## triclinic Na3B7O12 (P-1, No. 2)
r²SCAN results
net spin moment: 0.00 μB per atom

## KBa2H2I3 (I4mm)
r²SCAN results
net spin moment: 0.00 μB per atom

## hexagonal Pd3CdTl2 (P6/mmm, No. 191)
HSE06 results
net spin moment: 0.00 μB per atom

## monoclinic CrBr2 (C2/m, No. 12)
r2SCAN+rVV10 results
net spin moment: 0.00 μB per atom

## cubic LiPd2Te (Fm-3m, No. 225)
r²SCAN results
net spin moment: 0.00 μB per atom

## monoclinic NaBeBr3 (C2/c, No. 15)
r2SCAN+rVV10 results
net spin moment: 0.00 μB per atom

## Zr3N4 (R-3m)
r2SCAN+rVV10 results
net spin moment: 0.00 μB per atom

## trigonal HfZrBI2 (P3m1, No. 156)
optB86b-vdW results
net spin moment: 0.00 μB per atom

## orthorhombic InGaS3 (Cmc2_1, No. 36)
HSE06+D3 results
net spin moment: 0.00 μB per atom

## monoclinic PbCdOCl2 (P2_1/c, No. 14)
r²SCAN results
net spin moment: 0.00 μB per atom

## rhombohedral HfMo8Ga (R-3m, No. 166)
r²SCAN results
net spin moment: 0.00 μB per atom

## tetragonal BaPaO2N (P4/mbm, No. 127)
r²SCAN results
net spin moment: 0.00 μB per atom